Relaxed structures from a DFT study of these cases:
- Al on Ga's site with added F near the interface of amorphous HfO2 on amorphous InGaZnO4
- Al on Ga's site near the interface of amorphous HfO2 on amorphous InGaZnO4

They can include metastable forms and reference structures, such as a clean host or a free molecule. Learned potentials proposed many of the starting structures, and made any amorphous part.

A periodic cell (AlFGa19Hf40In20O160Zn20, charge +1), relaxed in r2SCAN:
261
Lattice="11 0 0 0 11 0 0 0 26.3517" pbc="T T T"
O 7.882 1.054 0.053
O 6.053 8.409 0.09
In 1.717 9.335 0.238
O 4.393 5.703 0.406
O 5.194 0.09 0.469
O 3.438 8.282 0.644
Ga 0.866 4.341 0.717
In 9.531 2.156 0.886
O 10.385 5.609 0.883
Zn 5.226 2.029 0.968
O 0.21 7.97 1.133
Zn 6.978 7.478 1.544
O 7.634 9.786 1.532
O 7.177 5.416 1.67
In 4.86 9.565 1.814
In 1.887 1.053 1.907
In 9.697 9.534 1.867
O 0.744 10.3 1.873
O 0.76 2.848 1.992
O 1.851 5.371 1.986
Zn 7.247 0.58 2.097
In 3.634 6.617 2.131
O 3.665 2.178 2.205
Ga 8.994 5.514 2.223
O 6.606 2.409 2.328
O 8.763 7.448 2.318
Ga 0.663 6.779 2.488
O 9.24 3.676 2.619
O 9.223 0.902 2.697
O 5.358 7.734 2.747
O 3.218 10.461 2.811
Zn 2.974 3.808 2.901
Zn 6.176 4.189 2.866
O 2.016 7.822 3.145
O 4.536 4.952 3.49
O 5.857 10.829 3.475
Ga 1.672 9.619 3.589
Zn 4.251 0.946 3.696
O 10.47 5.938 3.65
Zn 8.176 2.436 3.794
In 0.105 3.846 3.796
O 10.292 9.274 3.94
O 1.218 0.596 4.115
O 7.694 5.91 4.51
In 9.101 7.585 4.528
In 10.175 0.349 4.61
O 2.009 4.011 4.587
In 5.811 7.037 4.657
Ga 6.79 10.302 4.945
O 6.794 3.194 4.976
O 3.741 6.877 5.084
O 7.227 8.56 5.057
O 10.179 2.618 5.184
O 8.162 0.556 5.312
O 3.762 1.702 5.396
O 2.126 9.448 5.459
In 3.631 4.837 5.579
Ga 7.287 4.714 5.862
Zn 5.455 2.14 6.02
In 2.025 0.623 6.091
O 5.671 5.511 6.32
Ga 3.079 8.079 6.254
O 5.996 0.02 6.501
O 9.862 7.542 6.512
O 10.941 10.692 6.515
Zn 0.411 8.77 6.742
Ga 10.586 3.056 6.933
O 4.769 8.501 7.008
Ga 7.727 0.938 7.125
O 8.427 4.716 7.303
O 0.062 4.77 7.386
O 1.805 7.449 7.412
O 0.978 1.924 7.594
O 3.256 4.49 7.597
Ga 9.698 6.075 7.571
O 6.478 2.295 7.664
Zn 5.663 6.898 7.7
Ga 4.853 10.197 7.688
O 3.106 10.786 7.744
O 9.193 2.09 7.77
Zn 1.695 5.621 8.064
O 8.378 10.602 8.254
In 10.414 0.37 8.437
O 7.454 6.935 8.52
In 7.853 3.436 8.948
O 0.654 9.564 8.875
In 7.932 8.82 9.079
Zn 1.966 2.297 9.16
Zn 5.474 1.653 9.316
Ga 4.167 4.548 9.264
O 4.625 6.398 9.283
O 10.366 6.653 9.28
Ga 2.403 10.059 9.31
O 5.393 10.73 9.392
O 3.884 2.7 9.613
O 3.675 8.853 9.887
O 6.111 4.373 10.018
O 2.409 5.46 10.05
Ga 0.048 8.275 10.053
O 7.155 1.901 10.24
O 2.221 0.516 10.373
O 10.149 0.918 10.396
O 9.193 3.935 10.483
In 6.429 6.436 10.519
Ga 3.214 7.14 10.505
O 6.484 8.569 10.566
O 9.408 8.926 10.576
Ga 9.712 5.672 10.72
Al 5.071 9.62 10.767
O 1.344 2.857 10.925
O 1.503 7.918 11.112
In 8.331 0.607 11.269
Zn 0.656 0.567 11.588
In 3.279 1.992 11.639
Ga 1.699 4.519 11.616
O 8.267 6.405 11.563
Zn 6.576 3.202 11.778
O 0.04 5.306 11.918
O 4.602 6.936 11.93
F 5.258 1.717 12.089
O 3.479 4.117 12.103
O 4.039 10.058 12.297
In 9.842 3.22 12.414
O 5.552 10.035 12.524
In 8.763 8.4 12.553
O 0.265 9.917 12.562
O 7.952 2.136 12.834
Ga 4.465 5.373 12.915
O 8.202 10.438 12.922
Ga 1.096 8.326 12.988
O 6.174 4.603 13.12
O 10.776 1.557 13.159
O 2.582 1.081 13.343
O 10.464 7.48 13.427
Zn 5.649 8.284 13.428
O 2.067 6.697 13.477
O 1.174 3.916 13.586
Zn 7.802 5.755 13.68
O 7.331 7.597 13.762
Zn 10.2 10.747 13.899
O 9.409 4.589 13.963
Zn 3.205 10.388 14.142
Hf 0.256 5.705 14.155
Hf 1.36 2.147 14.504
Hf 7.358 1.002 14.569
O 1.902 8.914 14.687
O 4.298 5.593 14.754
O 5.615 2.293 15.043
O 4.679 8.385 15.089
Hf 3.017 7.174 15.286
O 8.887 10.9 15.342
Hf 5.691 4.264 15.38
O 0.608 0.33 15.503
O 8.337 2.373 15.691
O 7.357 5.236 15.663
O 6.056 10.879 15.705
O 1.657 5.689 15.836
O 2.82 2.64 15.865
O 10.97 2.807 15.905
O 10.192 6.01 15.908
O 3.337 10.771 16.046
Hf 9.188 4.26 16.192
Hf 9.915 1.153 16.544
Hf 4.508 1.309 16.512
Hf 5.795 9.076 16.71
Hf 1.274 9.778 16.717
O 7.481 8.119 16.887
O 2.378 7.918 17.109
O 10.782 8.284 17.104
O 5.383 4.274 17.305
Hf 0.581 6.437 17.442
Hf 1.771 3.385 17.517
O 10.893 4.356 17.644
O 5.019 7.403 17.731
O 10.465 10.63 17.804
O 8.299 4.639 17.946
O 5.834 1.478 18.026
Hf 6.736 6.124 18.091
Hf 9.017 8.787 18.116
O 9.318 2.016 18.277
O 3.466 2.31 18.271
O 2.23 10.308 18.335
O 5.111 9.908 18.491
O 7.964 10.451 18.544
O 2.115 5.183 18.554
O 1.019 2.022 18.692
Hf 3.523 8.524 18.983
Hf 5.224 3.235 19.139
O 8.097 7.204 19.151
Hf 9.826 3.808 19.297
O 10.575 6.143 19.301
Hf 9.658 0.458 19.631
O 5.823 5.33 19.642
Hf 6.306 0.265 19.735
Hf 2.552 0.869 19.686
O 1.643 7.799 19.661
O 9.959 8.941 19.955
O 6.843 2.519 20.15
O 4.556 1.284 20.365
Hf 1.377 5.795 20.373
O 8.619 4.803 20.518
O 0.497 0.185 20.605
O 4.266 7.605 20.597
O 2.996 9.94 20.587
O 0.419 4.062 20.722
O 9.678 2.236 20.751
O 4.172 3.845 20.771
O 8.105 0.188 20.916
Hf 9.246 6.712 20.882
Hf 0.769 9.14 21.029
O 2.264 2.015 21.388
O 5.98 9.933 21.422
Hf 4.676 5.738 21.558
Hf 7.547 3.546 21.727
O 0.151 7.039 21.736
O 7.894 7.839 21.835
Hf 0.371 2.261 21.869
O 2.554 5.96 21.971
O 6.513 5.215 22.248
Hf 4.175 9.242 22.228
Hf 4.128 2.349 22.308
Hf 7.895 9.787 22.38
O 2.071 8.706 22.58
O 10.069 9.557 22.557
O 4.024 0.235 22.826
O 8.955 5.644 22.847
O 6.165 2.432 22.865
O 5.077 7.396 23.054
O 8.723 2.896 23.248
O 4.146 4.299 23.188
O 0.597 0.826 23.445
Hf 1.529 6.98 23.441
O 0.409 3.41 23.519
Hf 7.257 6.727 23.539
O 8.511 0.118 24.006
O 7.252 8.767 24.101
O 3.261 2.131 24.289
Hf 9.688 4.43 24.339
Hf 10.396 10.421 24.365
O 3.964 9.274 24.483
O 6.116 0.314 24.562
Hf 7.315 1.997 24.566
O 0.098 6.028 24.588
O 2.951 6.349 24.689
Hf 4.122 0.246 24.854
O 5.897 5.852 24.854
O 0.615 8.635 24.882
Hf 1.196 2.068 24.997
Hf 3.987 4.346 25.152
O 8.493 6.36 25.25
Hf 4.585 7.429 25.273
O 8.229 3.614 25.595
O 5.562 3.074 25.71
Hf 7.274 10.031 25.78
O 10.797 0.801 25.923
O 10.735 3.341 25.923
Hf 10.16 7.274 25.861
O 9.301 9.252 25.904
O 2.251 3.695 26.004
O 2.385 0.394 26.114
Zn 6.829 4.824 26.22

A periodic cell (AlFGa19Hf40In20O160Zn20, net moment 1 μB), relaxed in r2SCAN:
261
Lattice="11 0 0 0 11 0 0 0 26.3517" pbc="T T T"
O 7.885 1.082 0.074
O 6.05 8.425 0.107
In 1.721 9.338 0.234
O 4.374 5.729 0.438
O 5.196 0.102 0.472
Ga 0.858 4.351 0.714
O 3.433 8.289 0.67
In 9.569 2.145 0.913
O 10.378 5.613 0.879
Zn 5.24 2.035 0.996
O 0.202 7.978 1.126
O 7.634 9.792 1.536
Zn 6.978 7.514 1.579
O 7.189 5.444 1.65
In 4.846 9.578 1.821
In 1.887 1.054 1.911
In 9.696 9.559 1.869
O 0.743 10.308 1.859
O 0.73 2.843 1.978
O 1.838 5.374 1.986
Zn 7.272 0.612 2.08
O 3.658 2.167 2.198
Ga 8.995 5.513 2.221
In 3.629 6.62 2.2
O 8.774 7.454 2.32
O 6.597 2.424 2.409
Ga 0.646 6.779 2.476
O 9.21 3.667 2.638
O 9.252 0.863 2.667
Zn 6.175 4.238 2.805
O 5.358 7.749 2.779
O 3.206 10.464 2.832
Zn 2.95 3.799 2.871
O 1.982 7.837 3.132
O 5.848 10.856 3.406
O 4.524 4.881 3.458
O 10.459 5.927 3.639
Ga 1.627 9.63 3.578
Zn 4.244 0.959 3.715
In 0.087 3.837 3.8
Zn 8.137 2.465 3.877
O 10.319 9.278 3.933
O 1.216 0.625 4.105
O 7.654 5.925 4.532
In 9.104 7.58 4.52
In 10.182 0.36 4.601
O 1.99 3.978 4.561
In 5.779 7.121 4.733
Ga 6.824 10.337 4.847
O 3.66 6.784 4.931
O 7.263 8.604 4.989
O 10.138 2.628 5.185
O 6.809 3.168 5.161
O 8.164 0.61 5.251
O 3.738 1.733 5.407
O 2.091 9.441 5.432
In 3.639 4.767 5.546
Ga 7.258 4.766 5.917
In 2.019 0.618 6.097
Zn 5.425 2.109 6.112
Ga 2.982 7.98 6.099
O 5.961 0.035 6.347
O 5.622 5.558 6.315
O 9.877 7.497 6.478
O 10.964 10.713 6.495
O 4.735 8.419 6.717
Zn 0.367 8.766 6.765
Ga 10.546 3.042 6.944
Ga 7.725 0.921 7.094
O 0.049 4.751 7.369
O 8.326 4.821 7.418
O 1.791 7.4 7.353
Ga 4.865 10.078 7.478
O 0.944 1.925 7.581
O 3.252 4.479 7.568
Ga 9.719 6.062 7.576
Zn 5.555 6.92 7.721
O 3.158 10.736 7.727
O 6.411 2.126 7.811
O 9.13 2.122 7.775
Zn 1.701 5.59 8.068
O 8.451 10.54 8.078
In 10.394 0.36 8.432
O 7.223 7.189 8.651
O 0.585 9.487 8.811
In 7.74 3.407 9.023
Zn 1.936 2.319 9.145
O 5.752 10.276 9.073
Ga 4.194 4.515 9.226
In 7.616 9.09 9.249
O 4.494 6.448 9.258
O 10.297 6.629 9.294
Ga 2.344 10.01 9.251
Zn 5.425 1.36 9.391
O 3.867 2.653 9.537
O 6.045 4.458 9.874
Ga 10.917 8.275 10.049
O 3.602 8.885 9.966
O 2.386 5.391 10.08
O 1.976 0.488 10.22
O 10.039 0.889 10.381
O 7.009 1.917 10.436
O 9.18 3.887 10.459
In 6.345 6.493 10.521
Ga 3.143 7.116 10.514
O 9.283 8.935 10.584
Ga 9.657 5.626 10.725
O 1.299 2.807 10.934
Al 4.936 9.724 10.861
O 4.703 0.461 10.961
O 6.408 8.683 11.034
O 1.404 7.881 11.074
In 8.301 0.615 11.393
Zn 0.565 0.488 11.542
In 3.273 1.823 11.544
Ga 1.723 4.445 11.634
O 8.199 6.347 11.574
O 0.02 5.233 11.9
O 4.55 6.742 11.899
Zn 6.617 2.965 12.054
O 3.505 3.913 12.103
In 10.005 3.207 12.386
In 8.652 8.363 12.557
O 4.356 9.541 12.6
O 0.203 9.871 12.553
O 8.227 2.153 12.899
Ga 4.465 5.199 12.899
Ga 1.051 8.296 12.965
O 8.162 10.393 13
F 5.939 1.173 13.072
O 10.887 1.493 13.151
O 6.164 4.445 13.171
O 2.724 1.004 13.348
Zn 5.545 8.242 13.283
O 2.03 6.663 13.431
O 10.406 7.438 13.392
O 1.189 3.876 13.578
Zn 7.778 5.699 13.646
O 7.192 7.537 13.753
Zn 10.171 10.722 13.905
O 9.427 4.577 13.969
Hf 0.237 5.685 14.139
Zn 3.392 10.299 14.101
Hf 1.443 2.069 14.475
Hf 7.321 1.021 14.617
O 4.252 5.524 14.715
O 1.9 8.868 14.665
O 4.735 8.259 15.136
Hf 3.002 7.149 15.238
O 5.651 2.337 15.294
O 8.911 10.914 15.369
O 0.646 0.312 15.504
Hf 5.664 4.293 15.479
O 7.362 5.223 15.642
O 8.392 2.394 15.722
O 1.661 5.671 15.822
O 6.066 10.861 15.77
O 2.862 2.586 15.882
O 0.08 2.792 15.913
O 10.205 6.025 15.906
O 3.352 10.697 16.019
Hf 9.18 4.272 16.18
Hf 9.959 1.165 16.539
Hf 4.502 1.247 16.59
Hf 5.814 9.039 16.703
Hf 1.335 9.767 16.682
O 7.515 8.116 16.899
O 2.422 7.896 17.098
O 10.818 8.292 17.107
O 5.398 4.394 17.409
Hf 0.594 6.434 17.424
Hf 1.751 3.364 17.484
O 10.884 4.355 17.638
O 5.064 7.426 17.834
O 10.468 10.635 17.817
O 8.299 4.663 17.951
O 5.856 1.51 18.081
Hf 9.049 8.807 18.113
Hf 6.739 6.139 18.174
O 9.333 2.025 18.28
O 3.474 2.311 18.29
O 2.258 10.322 18.328
O 2.11 5.167 18.543
O 5.105 9.95 18.476
O 7.975 10.452 18.572
O 1.027 2.018 18.695
Hf 3.542 8.54 18.989
Hf 5.221 3.253 19.177
O 8.12 7.24 19.181
Hf 9.82 3.825 19.292
O 10.592 6.152 19.3
Hf 9.666 0.476 19.626
Hf 6.315 0.275 19.744
Hf 2.553 0.877 19.7
O 5.843 5.362 19.741
O 1.667 7.807 19.665
O 9.983 8.931 19.966
O 6.848 2.559 20.186
O 4.563 1.301 20.394
Hf 1.389 5.795 20.358
O 8.626 4.833 20.524
O 0.505 0.195 20.611
O 4.27 7.634 20.629
O 2.994 9.955 20.599
O 9.687 2.252 20.747
O 0.421 4.074 20.728
O 4.161 3.862 20.798
O 8.113 0.206 20.929
Hf 9.264 6.743 20.885
Hf 0.789 9.148 21.024
O 2.267 2.026 21.404
O 5.984 9.942 21.433
Hf 4.678 5.76 21.59
Hf 7.559 3.589 21.748
O 0.164 7.051 21.739
Hf 0.372 2.277 21.871
O 7.905 7.851 21.858
O 2.555 5.967 21.973
Hf 4.179 9.251 22.241
Hf 4.133 2.362 22.326
O 6.509 5.229 22.301
Hf 7.898 9.805 22.388
O 2.078 8.715 22.592
O 10.065 9.57 22.566
O 4.033 0.246 22.841
O 6.176 2.459 22.891
O 8.951 5.647 22.858
O 5.078 7.414 23.076
O 8.753 2.892 23.238
O 4.146 4.312 23.217
O 0.598 0.839 23.449
Hf 1.532 6.986 23.439
O 0.426 3.425 23.523
Hf 7.254 6.748 23.558
O 8.515 0.142 24.018
O 7.247 8.793 24.113
O 3.264 2.139 24.304
Hf 9.699 4.436 24.331
Hf 10.4 10.433 24.367
O 3.958 9.287 24.506
O 6.122 0.333 24.573
Hf 7.338 2.003 24.562
O 0.096 6.042 24.59
O 2.946 6.362 24.7
Hf 4.127 0.259 24.868
O 5.884 5.876 24.879
O 0.613 8.65 24.882
Hf 1.202 2.075 25
Hf 3.99 4.365 25.181
O 8.485 6.391 25.258
Hf 4.573 7.441 25.309
O 8.222 3.64 25.563
O 5.559 3.099 25.752
Hf 7.269 10.044 25.791
O 10.805 0.808 25.926
O 10.729 3.345 25.921
Hf 10.156 7.292 25.858
O 9.3 9.27 25.904
O 2.249 3.704 26.015
O 2.386 0.4 26.118
Zn 6.84 4.839 26.208

A periodic cell (AlFGa19Hf40In20O160Zn20, charge +1), relaxed in HSE06:
261
Lattice="11 0 0 0 11 0 0 0 26.3517" pbc="T T T"
O 7.894 1.069 0.058
O 6.052 8.425 0.104
In 1.717 9.333 0.236
O 4.373 5.726 0.412
O 5.194 0.098 0.478
O 3.429 8.288 0.649
Ga 0.871 4.33 0.722
In 9.56 2.133 0.887
O 10.408 5.616 0.876
Zn 5.22 2.035 0.988
O 0.199 7.975 1.127
O 7.676 9.785 1.513
Zn 6.97 7.472 1.557
O 7.192 5.413 1.66
In 4.85 9.557 1.794
In 1.888 1.039 1.896
In 9.706 9.508 1.863
O 0.742 10.293 1.867
O 0.774 2.84 1.998
O 1.851 5.361 1.991
Zn 7.259 0.589 2.053
O 3.646 2.155 2.208
Ga 9.009 5.505 2.197
In 3.628 6.61 2.15
O 8.765 7.43 2.318
O 6.591 2.411 2.368
Ga 0.653 6.764 2.465
O 9.256 3.677 2.61
O 9.231 0.919 2.687
O 5.345 7.731 2.756
O 3.215 10.439 2.803
Zn 2.965 3.79 2.906
Zn 6.186 4.213 2.861
O 1.997 7.815 3.12
O 5.863 10.82 3.408
O 4.526 4.911 3.48
O 10.471 5.922 3.635
Ga 1.667 9.61 3.562
Zn 4.246 0.919 3.684
Zn 8.17 2.451 3.779
In 0.111 3.844 3.793
O 10.255 9.273 3.929
O 1.22 0.578 4.102
O 7.663 5.929 4.538
In 9.086 7.569 4.513
In 10.185 0.345 4.578
O 2.006 3.99 4.601
In 5.789 7.07 4.682
Ga 6.832 10.311 4.853
O 6.833 3.216 5.024
O 3.701 6.817 5.007
O 7.229 8.571 5.011
O 10.224 2.609 5.186
O 8.181 0.569 5.265
O 3.764 1.654 5.4
O 2.071 9.413 5.431
In 3.631 4.809 5.575
Ga 7.275 4.754 5.904
Zn 5.48 2.128 5.972
In 2.003 0.612 6.071
Ga 3 8.006 6.157
O 5.64 5.537 6.312
O 5.988 0.04 6.36
O 9.874 7.481 6.474
O 10.938 10.701 6.495
Zn 0.374 8.753 6.716
O 4.709 8.454 6.849
Ga 10.631 3.006 6.936
Ga 7.753 0.933 7.071
O 0.078 4.72 7.399
O 8.358 4.805 7.396
O 1.782 7.382 7.362
Ga 4.813 10.165 7.445
O 1 1.885 7.611
O 3.306 4.442 7.61
Ga 9.764 6.037 7.559
O 6.498 2.249 7.652
Zn 5.538 6.893 7.721
O 3.087 10.736 7.698
O 9.195 2.1 7.763
Zn 1.736 5.564 8.07
O 8.395 10.569 8.152
In 10.39 0.338 8.419
O 7.233 7.12 8.63
O 0.599 9.5 8.834
In 7.83 3.398 8.966
O 5.549 10.551 9.101
Zn 5.501 1.523 9.231
Zn 2.01 2.192 9.195
In 7.78 8.963 9.187
Ga 2.346 9.997 9.246
Ga 4.176 4.488 9.309
O 4.553 6.37 9.319
O 10.28 6.627 9.299
O 3.947 2.602 9.639
O 3.607 8.809 9.879
O 6.102 4.391 10.026
Ga 10.967 8.253 10.049
O 2.367 5.386 10.065
O 2.221 0.438 10.325
O 7.087 1.856 10.273
O 10.132 0.869 10.37
In 6.367 6.474 10.549
Ga 3.144 7.08 10.546
Al 5.035 9.616 10.514
O 9.091 3.915 10.553
O 9.343 8.933 10.585
Ga 9.638 5.654 10.751
O 6.444 8.654 10.833
O 1.401 2.729 10.967
O 1.435 7.898 11.096
In 8.367 0.698 11.344
Zn 0.67 0.624 11.577
Ga 1.674 4.409 11.629
O 8.208 6.426 11.579
In 3.409 1.852 11.654
Zn 6.62 3.294 11.779
O 4.701 10.74 11.812
O -0.001 5.228 11.904
O 4.532 6.846 11.924
O 3.455 4.051 12.1
F 5.287 2.052 12.466
In 9.827 3.281 12.51
In 8.684 8.463 12.558
O 0.231 9.947 12.555
O 4.235 9.673 12.69
O 7.982 2.201 12.862
Ga 4.428 5.297 12.929
O 8.076 10.496 12.938
Ga 1.04 8.352 12.984
O 10.767 1.591 13.169
O 6.175 4.664 13.179
O 2.568 1.015 13.329
Zn 5.506 8.315 13.345
O 10.4 7.492 13.381
O 2.006 6.736 13.481
O 1.148 3.932 13.601
Zn 7.744 5.859 13.731
O 7.211 7.702 13.726
Zn 10.241 10.778 13.936
O 9.372 4.665 14.001
Hf 0.233 5.737 14.155
Zn 3.186 10.38 14.232
Hf 1.387 2.145 14.491
Hf 7.368 1.054 14.599
O 1.848 8.914 14.718
O 4.229 5.561 14.758
O 4.67 8.325 15.143
O 5.666 2.338 15.162
Hf 2.98 7.179 15.287
O 8.905 10.957 15.342
Hf 5.678 4.31 15.417
O 0.624 0.343 15.508
O 8.392 2.42 15.701
O 7.34 5.295 15.705
O 6.05 10.886 15.682
O 1.633 5.698 15.837
O 2.839 2.631 15.856
O 0.044 2.821 15.926
O 10.194 6.049 15.92
O 3.336 10.769 16.113
Hf 9.172 4.314 16.211
Hf 9.947 1.192 16.557
Hf 4.516 1.312 16.553
Hf 5.783 9.081 16.708
Hf 1.265 9.78 16.744
O 7.474 8.136 16.909
O 2.372 7.917 17.123
O 10.779 8.293 17.135
O 5.391 4.343 17.349
Hf 1.756 3.386 17.496
Hf 0.58 6.446 17.454
O 10.874 4.369 17.65
O 5.037 7.433 17.792
O 10.462 10.644 17.793
O 8.294 4.653 17.967
O 5.846 1.505 18.051
Hf 6.723 6.144 18.129
Hf 9.011 8.797 18.13
O 9.325 2.013 18.291
O 3.472 2.327 18.266
O 2.211 10.295 18.374
O 5.101 9.942 18.483
O 2.093 5.184 18.55
O 7.962 10.46 18.562
O 1.032 2.025 18.68
Hf 3.529 8.541 19.003
Hf 5.223 3.254 19.158
O 8.113 7.222 19.175
Hf 9.823 3.797 19.305
O 10.577 6.158 19.318
Hf 9.664 0.44 19.642
Hf 6.309 0.278 19.746
Hf 2.554 0.878 19.693
O 5.824 5.348 19.686
O 1.654 7.799 19.677
O 9.972 9.02 19.952
O 6.835 2.537 20.177
O 4.553 1.298 20.37
Hf 1.37 5.797 20.374
O 8.624 4.795 20.529
O 0.517 0.204 20.617
O 4.263 7.624 20.626
O 3.004 9.952 20.603
O 9.699 2.222 20.747
O 0.412 4.063 20.726
O 4.177 3.855 20.79
O 8.103 0.198 20.926
Hf 9.245 6.696 20.897
Hf 0.783 9.152 21.027
O 2.272 2.026 21.391
O 5.988 9.938 21.427
Hf 4.67 5.751 21.58
Hf 7.531 3.571 21.747
O 0.15 7.051 21.735
Hf 0.377 2.256 21.868
O 7.915 7.841 21.855
O 2.547 5.961 21.972
Hf 4.184 9.248 22.237
Hf 4.13 2.354 22.318
O 6.505 5.233 22.274
Hf 7.9 9.791 22.382
O 2.075 8.711 22.584
O 10.072 9.569 22.564
O 4.041 0.244 22.839
O 6.166 2.449 22.889
O 8.943 5.635 22.85
O 5.081 7.405 23.069
O 8.724 2.897 23.24
O 4.142 4.303 23.202
O 0.599 0.832 23.45
Hf 1.534 6.987 23.435
O 0.405 3.402 23.526
Hf 7.253 6.738 23.552
O 8.513 0.122 24.014
O 7.25 8.778 24.103
O 3.259 2.128 24.298
Hf 9.693 4.427 24.332
Hf 10.401 10.425 24.364
O 3.969 9.282 24.488
O 6.123 0.324 24.58
Hf 7.327 1.997 24.563
O 0.099 6.034 24.572
O 2.953 6.361 24.687
Hf 4.129 0.25 24.862
O 5.895 5.872 24.874
O 0.625 8.642 24.887
Hf 1.2 2.073 24.993
Hf 3.982 4.365 25.162
O 8.505 6.37 25.246
Hf 4.58 7.439 25.289
O 8.226 3.621 25.569
O 5.548 3.099 25.741
Hf 10.169 7.279 25.844
Hf 7.288 10.032 25.776
O 10.807 0.804 25.923
O 10.73 3.338 25.933
O 9.312 9.248 25.881
O 2.247 3.7 26
O 2.385 0.382 26.12
Zn 6.827 4.81 26.214
